Computed values

| formula | space group | system | method | result |
|---|---|---|---|---|
| bismuth ruthenium iron oxide Bi2RuFeO6 | R3 | [0001] axis strained uniaxially by +1.2% | MACE-MPA-0 (machine-learned potential) | volume 13.1 Å³/atom |
| PtGe | P213 | on the lattice of CoGe | DFT (LDA) | mean distance to the nearest neighbour 2.369 Å; mean distance from the Pt site to its 13 nearest neighbours 2.609 Å |
| cubic PbTiO3 | Pm-3m | started as Pmmm | DFT-PBEsol | energy relative to the Pm-3m structure 0.00 meV/atom |
| magnesium zinc oxide Mg3ZnO4 | C2/m | (001) plane strained biaxially by +1.5% | DFT-PBE | lattice constant a 10.16 Å; lattice constant b 3.068 Å; lattice constant c 5.189 Å; density 4.229 g/cm³; mean distance to the nearest neighbour 2.110 Å; shortest distance from Mg to its first shell of neighbours 2.100 Å |